Simulation summary

Q: What does HSEsol give for MgSiCo2 in Fm-3m?
A: The density of states within about 0.2 eV of the Fermi energy is 0.165 states/eV per atom and the average electron speed at the Fermi level is 5.341 10⁵ m/s.

Q: What does LC-ωPBE give for BiAs7Se12 in Pm?
A: The theoretical direct band gap is 4.796 eV.

Q: What does r2SCAN give for Ba2PH in P4/nmm?
A: The cell volume per atom is 27.6 Å^3/atom.

Q: What does PBEsol give for Cr3Fe in Pm-3n (remark: doubtful)?
A: The formation enthalpy is 0.02 eV/atom.